Q: What does HSE06 hybrid DFT give for an In-site vacancy in InZn2CuSe4 [I-42m]?
A: The E(-1/0) - E_VBM is 0.56 eV and the E_CBM - E(-1/0) is 0.87 eV.

Task: estimate the r2SCAN meta-GGA result for Al on Si's site next to C on O's site in alpha-quartz SiO2 [P3221] (remark: Al_Si–C_O(-3) is lower with its parts further apart; Al_Si–C_O(-3) may not be converged).
Answer: E(-3/-2) - E_VBM 5.71 eV

Q: What does HSE06 hybrid DFT give for the Mo interstitial in c-Si?
A: The E(0/+1) - E_VBM is 0.36 eV and the E_CBM - E(0/+1) is 0.78 eV.
Measurements on Si (Fd-3m) find a defect level above the valence band of 0.28 eV (single crystal, for Mo, single donor, interstitial Mo, average of several groups' results).

Task: estimate the r2SCAN with HSE06 band edges result for an Ag dopant on a Ge site in zinc-blende Ge0.5Si0.5.
Answer: E(-2/-1) - E_VBM 1.00 eV and E_CBM - E(-2/-1) 0.10 eV

Task: estimate the HSE06 hybrid DFT result for a Be dopant on a B site in chalcopyrite CuBSe2 [I-42d].
Answer: E(-1/0) - E_VBM 0.07 eV and E_CBM - E(-1/0) 2.33 eV

Task: estimate the r2SCAN with HSE06 band edges result for Mg on Tm's site in Ba2TmNbO6 [Fm-3m] (remark: further charges may be stable; 4f levels left out).
Answer: E(-1/0) - E_VBM 0.80 eV and E_CBM - E(-1/0) 3.70 eV

Q: What does HSE06 hybrid DFT give for a F dopant on a Se site in Sr2Sb2O2Se3 [C2/m] (site 4i at 0.37 0 0.3) (remark: By its imaginary polar vibration the perfect crystal would distort at 0 K, and these numbers are for the undistorted form)?
A: The E(-1/+1) - E_VBM is 0.59 eV and the E_CBM - E(-1/+1) is 0.57 eV.

Task: estimate the HSE06 hybrid DFT result for interstitial H in wurtzite BP [P63mc] (remark: further charges may be stable).
Answer: E(-1/+1) - E_VBM 0.68 eV and E_CBM - E(-1/+1) 1.03 eV

Task: estimate the HSE06 hybrid DFT result for C on N's site next to O on N's site in Si2N2O [Cmc21] (remark: C_N–O_N(0) is lower with its parts further apart).
Answer: E(0/+1) - E_VBM 1.83 eV, E_CBM - E(0/+1) 4.76 eV, E(-2/0) - E_VBM 5.18 eV and E_CBM - E(-2/0) 1.41 eV

Q: What does DD-RSH-CAM give for a Se-site vacancy in Tl2GeSe3 [P-1] (site 2i at 0.24 0.78 0.08) (remark: further charges may be stable; From another starting structure this defect rearranged the whole cell, so a lower form exists, its energies are upper limits, and its levels may be wrong)?
A: The E(0/+2) - E_VBM is 0.24 eV and the E_CBM - E(0/+2) is 1.49 eV.

Task: estimate the HSE06 hybrid DFT result for a Te-site vacancy in As2Te2Se [R-3m] (remark: further charges may be stable).
Answer: E(0/+2) - E_VBM 0.62 eV and E_CBM - E(0/+2) 0.20 eV

Task: estimate the HSE06 hybrid DFT result for O on Bi's site in Ca2BiF [P21/c].
Answer: E(0/+1) - E_VBM 1.09 eV, E_CBM - E(0/+1) 0.47 eV, E(-1/0) - E_VBM 1.12 eV and E_CBM - E(-1/0) 0.44 eV

Task: estimate the r2SCAN with HSE06 band edges result for a native H interstitial in CaH2P2O7 [C2/c].
Answer: E(-1/+1) - E_VBM 4.30 eV and E_CBM - E(-1/+1) 3.40 eV

Q: What does r2SCAN meta-GGA give for Ga on Zr's site next to Ga on Zr's site in monoclinic ZrO2 [P21/c]?
A: The E(-2/0) - E_VBM is 0.77 eV.

Task: estimate the HSE06 hybrid DFT result for a F dopant on an O site in cassiterite (SnO2) (remark: further charges may be stable).
Answer: E(0/+1) - E_VBM 2.81 eV

Q: What does HSE06 hybrid DFT give for a F dopant on a Se site in ordered WSe0.5S1.5 [Pm]?
A: The E(0/+1) - E_VBM is 0.73 eV, the E_CBM - E(0/+1) is 0.80 eV, the E(-1/0) - E_VBM is 1.32 eV and the E_CBM - E(-1/0) is 0.22 eV.

Q: What does r2SCAN with HSE06 band edges give for a native Se interstitial in Zn3Se2S [Cc]?
A: The E(+1/+2) - E_VBM is 0.12 eV, the E(0/+1) - E_VBM is 0.54 eV and the E_CBM - E(0/+1) is 2.14 eV.

Q: What does HSE06 hybrid DFT give for a Hf-site vacancy in IrRhHf2As2 [Pm] (site 1a at 0 0 0)?
A: The E(0/+1) - E_VBM is 0.22 eV, the E_CBM - E(0/+1) is 0.35 eV, the E(-1/0) - E_VBM is 0.35 eV and the E_CBM - E(-1/0) is 0.22 eV.

Task: estimate the PBE0 result for the H–Al complex (H_i–Al_Ge) in alpha-quartz GeO2 [P3121] (remark: the host may rearrange around Al_Ge–H_i(-2); at or just beyond a band edge in HSE06).
Answer: E(-2/0) - E_VBM 6.02 eV and E_CBM - E(-2/0) 0.28 eV

Q: What does HSE06 hybrid DFT give for a Se-site vacancy in ordered GeSe0.5S0.5 [Pmc21]?
A: The E(0/+2) - E_VBM is 0.52 eV and the E_CBM - E(0/+2) is 1.03 eV.

Q: What does HSE06 hybrid DFT give for the H–N complex (H_i–N_O) in rhombohedral AlLaO3 (remark: the host may rearrange around N_O–H_i(+2))?
A: The E(+2/+4) - E_VBM is 0.96 eV, the E_CBM - E(+2/+4) is 4.50 eV, the E(0/+2) - E_VBM is 1.07 eV and the E_CBM - E(0/+2) is 4.39 eV.

Task: estimate the DD-RSH-CAM result for H vacancy in Pb(OH)I [Pnma].
Answer: E(-1/+1) - E_VBM 0.96 eV and E_CBM - E(-1/+1) 3.27 eV

Q: What does HSE06 hybrid DFT give for a Sb-site vacancy in CuAu-ordered GaSb0.5As0.5 [P-4m2]?
A: The E(-1/+1) - E_VBM is 0.20 eV and the E_CBM - E(-1/+1) is 0.46 eV.

Task: estimate the DD-RSH-CAM result for a vanadium dopant on a Ta site in monoclinic TaRbO3 (site 4i at 0.26 0 0.7).
Answer: E(-2/-1) - E_VBM 5.18 eV and E_CBM - E(-2/-1) 1.82 eV

Q: What does HSE06 hybrid DFT give for a native Si interstitial in Cu2SiTe3 [Cc]?
A: The E(-2/-1) - E_VBM is 0.81 eV and the E_CBM - E(-2/-1) is 0.06 eV.

Task: estimate the DD-RSH-CAM result for Sb vacancy in InAl4Sb5 [Imm2] (site 2b at 0 0.5 0.22) (remark: further charges may be stable).
Answer: E(-1/+1) - E_VBM 0.66 eV, E_CBM - E(-1/+1) 0.97 eV, E(-3/-1) - E_VBM 1.37 eV and E_CBM - E(-3/-1) 0.25 eV

Task: estimate the HSE06 hybrid DFT result for an O-site vacancy in cubic antiperovskite SnSr3O (remark: further charges may be stable).
Answer: E(0/+1) - E_VBM 0.07 eV and E_CBM - E(0/+1) 0.08 eV

Task: estimate the r2SCAN with HSE06 band edges result for interstitial O in GaNbO4 [C2/m].
Answer: E(+1/+2) - E_VBM 0.81 eV

Task: estimate the r2SCAN+rVV10 with HSE06 band edges result for a F dopant on a Te site in monoclinic As2Te3 (site 4i at 0.28 0 0.34).
Answer: E(-1/+1) - E_VBM 0.51 eV and E_CBM - E(-1/+1) 0.25 eV

Q: What does r2SCAN+rVV10 with HSE06 band edges give for a Ba-on-Bi antisite in Bi2BaO4 [C2/m] (site 4i at 0.1 0 0.81) (remark: further charges may be stable)?
A: The E(0/+3) - E_VBM is 0.90 eV, the E_CBM - E(0/+3) is 2.81 eV, the E(-1/0) - E_VBM is 1.33 eV and the E_CBM - E(-1/0) is 2.39 eV.

Task: estimate the r2SCAN with HSE06 band edges result for a Ni dopant on a Ga site in GaBi25O39 [P1].
Answer: E(+2/+3) - E_VBM 0.26 eV

Q: What does DD-RSH-CAM give for a native Si interstitial in orthorhombic Ca2Si?
A: The E(+1/+2) - E_VBM is 0.02 eV, the E_CBM - E(+1/+2) is 0.65 eV, the E(0/+1) - E_VBM is 0.36 eV and the E_CBM - E(0/+1) is 0.31 eV.